Simulation summary

When the gas-phase protolysis Pt(CH3)(cod)Cl + HCl → Pt(cod)Cl2 + CH4 (cod: 1,5-cyclooctadiene) is calculated with ωB97X-D3(BJ), the r(Pt–Cl) for the bond formed in the first product is 2.29 Å, the Mayer bond order (MBO) of the newly formed Pt–Cl bond in the first product is 0.81, the Pt Hirshfeld charge (first product) is 0.42 e, the length of the newly formed H–C bond in the second product is 1.10 Å and the Mayer bond order of the new H-C bond in the second product is 1.00.